Simulation summary

With PBEsol, we obtain for a (1 0 0)-oriented surface of tetragonal TiPdAu (I4mm, no. 107) (film thickness 8.3 Å) a near-Fermi-level density of states (DOS, window half-width ≈ 0.2 eV) of 1.139 states/eV per atom.

With HSE06, we obtain for a slab cut parallel to the (10-10) plane of MoPd<sub>5</sub> (~8 Å thick ({11-20} of the parent hexagonal lattice), outermost Pd replaced by Pt) a near-Fermi-level density of states (DOS, window half-width ≈ 0.2 eV) of 0.648 states/eV per atom.

Calculations on rhombohedral MgSc<sub>2</sub>O (R3m, no. 160) with PBEsol yield a near-Fermi-level density of states (DOS, window half-width ≈ 0.2 eV) of 0.752 states/eV per atom, an average Fermi velocity of 2.684 10⁵ m/s, a Hill shear modulus of 22.10 GPa, a Hill Young's modulus E<sub>H</sub> of 60.74 GPa, a second-order elastic constant C<sub>11</sub> of 150.9 GPa and a second-order elastic constant C<sub>12</sub> of 62.18 GPa.

Calculations on tetragonal W<sub>5</sub>Mo (P4/mmm, no. 123) with HSE06 yield a near-Fermi-level density of states (DOS, window half-width ≈ 0.2 eV) of 0.386 states/eV per atom.

Calculations on a (1 0 0)-oriented surface of tetragonal YRhPO (P4/nmm, no. 129) (film thickness 7.8 Å) with MS-B86bl yield a near-Fermi-level density of states (DOS, window half-width ≈ 0.2 eV) of 0.201 states/eV per atom.

With TM, we obtain for the (110) surface of VMo8 (I4/mmm) (13.2 Å film) a near-Fermi-level density of states (DOS, window half-width ≈ 0.2 eV) of 0.721 states/eV per atom.

Calculations on a (1 0 1)-oriented surface of tetragonal CaLa<sub>2</sub>Cu<sub>2</sub>O<sub>6</sub> (I4/mmm, no. 139) (film thickness 3.7 Å) with HSEsol yield a near-Fermi-level density of states (DOS, window half-width ≈ 0.2 eV) of 0.213 states/eV per atom.

Calculations on a (1 0 0)-oriented surface of tetragonal Ag<sub>8</sub>As (I4/mmm, no. 139) (film thickness 4.3 Å) with LDA (remark: doubtful) yield a near-Fermi-level density of states (DOS, window half-width ≈ 0.2 eV) of 0.418 states/eV per atom.

Calculations on a (0 0 1)-oriented surface of orthorhombic FePd<sub>3</sub>Cu (Cmcm, no. 63) (film thickness 5.8 Å) with GAM yield a near-Fermi-level density of states (DOS, window half-width ≈ 0.2 eV) of 0.835 states/eV per atom, a spin polarization around the Fermi energy of -69.69 % and a largest atomic spin magnetic moment of 3.433 μB.

Calculations on orthorhombic TaNbNi (Fmmm, no. 69) with PBEsol yield a near-Fermi-level density of states (DOS, window half-width ≈ 0.2 eV) of 1.091 states/eV per atom, a Hill shear modulus of 76.37 GPa, a Hill Young's modulus E<sub>H</sub> of 205.4 GPa, a Poisson's ratio from the Hill-averaged bulk and shear moduli of 0.345, a longitudinal sound speed in the polycrystalline material of 5.170 km/s and a speed of sound (shear waves, polycrystal) of 2.514 km/s.

With r2SCAN+rVV10, we obtain for an isolated sheet of rhombohedral MnGeTe<sub>3</sub> (R-3, no. 148) (1-layer) a near-Fermi-level density of states (DOS, window half-width ≈ 0.2 eV) of 0.504 states/eV per atom, a spin polarization around the Fermi energy of 99.65 % and a largest atomic spin magnetic moment of 4.232 μB.

With r2SCAN+SOC, we obtain for tetragonal Ir<sub>3</sub>RhIn<sub>4</sub> (I4/mmm, no. 139) a near-Fermi-level density of states (DOS, window half-width ≈ 0.2 eV) of 0.473 states/eV per atom.

With HSE06, we obtain for a (1 1 0)-oriented surface of tetragonal V<sub>2</sub>Mo (I4/mmm, no. 139) (film thickness 6.4 Å) a near-Fermi-level density of states (DOS, window half-width ≈ 0.2 eV) of 0.817 states/eV per atom.

With rev-vdW-DF2, we obtain for a (11-20)-oriented surface of hexagonal TaCu<sub>2</sub> (P6/mmm, no. 191) (film thickness 4.2 Å) a near-Fermi-level density of states (DOS, window half-width ≈ 0.2 eV) of 1.134 states/eV per atom.

With PBEsol, we obtain for a (1 0 0)-oriented surface of tetragonal SrNbIr (P4/nmm, no. 129) (film thickness 11.3 Å) a near-Fermi-level density of states (DOS, window half-width ≈ 0.2 eV) of 1.045 states/eV per atom.

Calculations on the (10-10) surface of Y3ZnGa3Ge2 (P-62m) (12.2 Å film) with r2SCAN yield a near-Fermi-level density of states (DOS, window half-width ≈ 0.2 eV) of 0.341 states/eV per atom.

With LDA, we obtain for tetragonal Pd<sub>3</sub>Ni (I4/mmm, no. 139) a near-Fermi-level density of states (DOS, window half-width ≈ 0.2 eV) of 1.798 states/eV per atom, an average Fermi velocity of 2.557 10⁵ m/s, a spin polarization around the Fermi energy of -51.78 % and a largest atomic spin magnetic moment of 0.809 μB.

With HSE03, we obtain for a (0 1 0)-oriented surface of monoclinic Fe<sub>2</sub>Co<sub>2</sub>Al<sub>7</sub> (C2/m, no. 12) (film thickness 3.7 Å) a near-Fermi-level density of states (DOS, window half-width ≈ 0.2 eV) of 0.382 states/eV per atom, a spin polarization around the Fermi energy of 8.16 % and a largest atomic spin magnetic moment of 2.637 μB.

Calculations on a (010) film of SrAg2In5 (about 12 Å thick (on the ordered crystal's own axes), with Pb for the outermost In) with r2SCAN yield a near-Fermi-level density of states (DOS, window half-width ≈ 0.2 eV) of 0.412 states/eV per atom.

With LDA, we obtain for a (11-20)-oriented surface of rhombohedral Sc<sub>2</sub>SiS (R-3m, no. 166) (film thickness 5.5 Å) a near-Fermi-level density of states (DOS, window half-width ≈ 0.2 eV) of 0.964 states/eV per atom.

Calculations on the (101) surface of MoPt (P4/mmm) (11.3 Å film) with r2SCAN yield a near-Fermi-level density of states (DOS, window half-width ≈ 0.2 eV) of 1.006 states/eV per atom.

With r2SCAN, we obtain for the (110) surface of ScFeIrRh (F-43m) (6.5 Å film) a near-Fermi-level density of states (DOS, window half-width ≈ 0.2 eV) of 0.571 states/eV per atom, a spin polarization around the Fermi energy of -44.85 % and a largest atomic spin magnetic moment of 3.426 μB.

With vdW-DF2, we obtain for a slab cut parallel to the (0001) plane of Mn<sub>2</sub>Ga<sub>2</sub>Sn (approximately 15 Å thick, indexed in the unit cell of the ordered structure) a near-Fermi-level density of states (DOS, window half-width ≈ 0.2 eV) of 0.753 states/eV per atom, a spin polarization around the Fermi energy of -27.09 % and a largest atomic spin magnetic moment of 2.454 μB.

With PBEsol, we obtain for a slab cut parallel to the (100) plane of Ta<sub>2</sub>WTiC<sub>4</sub> (approximately 9 Å thick, with Hf on the outermost Ti sites) a near-Fermi-level density of states (DOS, window half-width ≈ 0.2 eV) of 0.410 states/eV per atom.

Calculations on a (10-10) film of TiPdIn (about 8 Å thick, with Mg for the outermost In) with PBEsol yield a near-Fermi-level density of states (DOS, window half-width ≈ 0.2 eV) of 0.983 states/eV per atom.

Calculations on the (001) surface of La2BiTe (I41/amd) (9.7 Å film) with PBEsol (remark: doubtful) yield a near-Fermi-level density of states (DOS, window half-width ≈ 0.2 eV) of 0.436 states/eV per atom.

With HSE06, we obtain for a (1 0 1)-oriented surface of tetragonal Pd<sub>4</sub>Bi<sub>3</sub> (I4/mmm, no. 139) (film thickness 3.5 Å) (remark: doubtful) a near-Fermi-level density of states (DOS, window half-width ≈ 0.2 eV) of 0.360 states/eV per atom.

With PBEsol, we obtain for a (10-10)-oriented surface of rhombohedral CaTaN<sub>2</sub> (R-3m, no. 166) (film thickness 9.1 Å) a near-Fermi-level density of states (DOS, window half-width ≈ 0.2 eV) of 0.447 states/eV per atom.

With optPBE-vdW, we obtain for the (10-10) surface of Mo2C (P-31m) (18.0 Å film) a near-Fermi-level density of states (DOS, window half-width ≈ 0.2 eV) of 0.752 states/eV per atom.

With PBEsol, we obtain for a (1 0 0)-oriented surface of orthorhombic TiPdAu<sub>2</sub> (Pmmn, no. 59) (film thickness 9.4 Å) a near-Fermi-level density of states (DOS, window half-width ≈ 0.2 eV) of 0.762 states/eV per atom.

Calculations on a (1 1 0)-oriented surface of tetragonal MgLa<sub>3</sub>Al<sub>2</sub> (P4/mmm, no. 123) (film thickness 7.9 Å) with r2SCAN yield a near-Fermi-level density of states (DOS, window half-width ≈ 0.2 eV) of 1.055 states/eV per atom.

With PBEsol, we obtain for TiCu2Ga (Fm-3m) a near-Fermi-level density of states (DOS, window half-width ≈ 0.2 eV) of 0.406 states/eV per atom and an average Fermi velocity of 5.124 10⁵ m/s.